With SCAN, we obtain for GaAs (remark: doubtful: it includes the strain energy of another functional's geometry) an E_f of -0.38 eV/atom. Measurements on GaAs (F-43m) find a formation enthalpy of -17.7 kcal/mol (298 K). With PBEsol, we obtain for tetragonal BaNiS₂ (space group P4/nmm, No. 129) an E_f of -1.29 eV/atom. Calculations on rhombohedral Ti₄NbC₂N₃ (space group R3m, No. 160) with PBEsol yield an E_f of -1.45 eV/atom. Calculations on L12 TiZn₃ with PBEsol yield an E_f of -0.21 eV/atom. Calculations on monoclinic BaSrPb₂S₄O₁₆ (space group Pm, No. 6) with PBE yield an E_f of -1.85 eV/atom. Calculations on a nanosheet of monoclinic Mo₄SSeTe₆ (space group Pm, No. 6) (1L) with PET-MAD-S 1.6 (machine-learned potential) (remark: doubtful: it includes the strain energy of another functional's geometry) yield an E_f of -0.37 eV/atom. With PET-MAD-S 1.6 (machine-learned potential), we obtain for Hf3SnS5Se2Te (space group Cm) an E_f of -1.32 eV/atom. Calculations on trigonal Co₂IrAl₃ (space group P3̄m1, No. 164) with MACE-MPA-0 (machine-learned potential) yield an E_f of -0.72 eV/atom. Calculations on scheelite-type KTcO₄ (space group I4₁/a, No. 88) with WC (remark: doubtful: it includes the strain energy of another functional's geometry) yield an E_f of -1.73 eV/atom. Measurements on it find a formation enthalpy of -1035.1 kJ/mol (298 K). Calculations on monoclinic CoNi₂B₃ (space group C2/m, No. 12) with PBEsol (remark: doubtful: it includes the strain energy of another functional's geometry) yield an E_f of -0.35 eV/atom. Calculations on Y3In2Ga3N8 (space group Cm) with PET-OMAD-S (machine-learned potential) yield an E_f of -0.65 eV/atom. With PBE+D3(BJ), we obtain for monoclinic Hf₃S₃Te₂Se (space group C2/m, No. 12) an E_f of -1.31 eV/atom. Calculations on monoclinic W₂Se₃Te (space group P2₁/m, No. 11) with PBE+D3(BJ) yield an E_f of -0.43 eV/atom. Calculations on rhombohedral KNaTaNbO₆ (space group R3m, No. 160) with PBEsol yield an E_f of -2.64 eV/atom. Calculations on rhombohedral Na₄O₁₂I₃Br (space group R3, No. 146) with PBEsol (remark: doubtful) yield an E_f of -0.96 eV/atom. With MACE-MPA-0 (machine-learned potential), we obtain for tetragonal BaSrAg₄O₄ (space group I4̄m2, No. 119) an E_f of -1.24 eV/atom. Calculations on Na3PN2O6 (space group Imm2) with PBEsol yield an E_f of -1.22 eV/atom. With PBEsol, we obtain for thortveitite-type In2Ge2O7 (space group C2/m) an E_f of -1.67 eV/atom. Calculations on orthorhombic Ga₃Al₂As₅ (space group Imm2, No. 44) with PBEsol+D3(BJ) (remark: doubtful: it includes the strain energy of another functional's geometry) yield an E_f of -0.28 eV/atom. With PBEsol, we obtain for monoclinic SbTaO₄ (space group Pc, No. 7) an E_f of -2.25 eV/atom. With PBE, we obtain for rhombohedral NaLi₂AgCl₄ (space group R3m, No. 160) (remark: doubtful: it includes the strain energy of another functional's geometry) an E_f of -1.46 eV/atom. Calculations on hexagonal KMgSb (space group P6₃mc, No. 186) with PBE+D3(BJ) (remark: doubtful: it includes the strain energy of another functional's geometry) yield an E_f of -0.36 eV/atom. With PBEsol+D3(BJ), we obtain for a sheet of CdHgPCl (space group R3m) (1 layer) (remark: doubtful: it includes the strain energy of another functional's geometry) an E_f of -0.12 eV/atom. With vdW-DF-C09, we obtain for rhombohedral MnGaAlSe₄ (space group R3m, No. 160) (remark: doubtful: it includes the strain energy of another functional's geometry) an E_f of -0.50 eV/atom.